DFT results

With r²SCAN, we obtain for AlPd6La2 (No. 166) an elastic constant C11 of 177 GPa, an elastic constant C12 of 83.0 GPa, an elastic constant C13 of 93.6 GPa, an elastic constant C33 of 151 GPa, an elastic constant C44 of 32.8 GPa and an elastic constant C14 of -1.8 GPa.
Calculations on Al4CoLa (No. 51) with r²SCAN yield an elastic constant C11 of 162 GPa, an elastic constant C12 of 62.5 GPa, an elastic constant C13 of 42.9 GPa, an elastic constant C22 of 191 GPa, an elastic constant C23 of 54.6 GPa and an elastic constant C33 of 145 GPa.